At the r2SCAN linear response level, Fe2CoGa [F-43m, #216] (transition: Curie) shows a Curie temperature T_C in the mean-field approximation (linear-response method) of 1684 K, a Weiss constant θ from linear-response J_ij of 1486 K, a width of the magnon spectrum calculated by linear response of 910 meV and a spin stiffness D from linear-response theory of 514 meV Å².